Calculated properties

α-Al₂O₃ (0001) (hydroxylated, bridging OH: 15.3 nm⁻²), F atom (bonded to Al; one of 3 alike) of intact adsorbed AlF3, coverage 0.73 per nm² by PBEsol ΔSCF on r²SCAN+rVV10 geometries (remark: its lab check passed, but had no case like this) → core-level F 1s binding energy (from the vacuum level of the adsorbate-free surface, calibrated to one measured line) 689.99 eV
surface-fluorinated (-111)-oriented monoclinic HfO₂ (fluorine areal density 18.3 nm⁻²), surface F atom (bonded to Hf, and to Al of the adsorbate; 0.4 Å below the adsorbate-free surface's top heavy atom) beside reacted AlMe3 (split into CH3Al (on F) and C2H6 (with no bond to the surface)), coverage 0.76 per nm² by PBEsol ΔSCF on r²SCAN+rVV10 geometries (remark: its lab check passed, but had no case like this; the surface is metastable, as it has a lower form; other products may be lower; less sure, as electrons probably drifted into a level that the hole pulls down) → core-level F 1s binding energy (from the vacuum level of the adsorbate-free surface, calibrated to one measured line) 693.14 eV
dehydrated amorphous SiO₂ surface exposing strained silicon atoms and bearing 1.4 free OH groups per square nanometer, F atom (bonded to Si of the surface) of reacted SiF4 (split into F3Si (on O) and F (on Si)), coverage 0.69 per nm² by PBEsol ΔSCF on r²SCAN+rVV10 geometries (remark: its lab check passed, but had no case like this; one small patch, and a learned potential made the glass; the surface is metastable, as it has a lower form; other products may be lower) → core-level F 1s binding energy (from the vacuum level of the adsorbate-free surface, calibrated to one measured line) 692.71 eV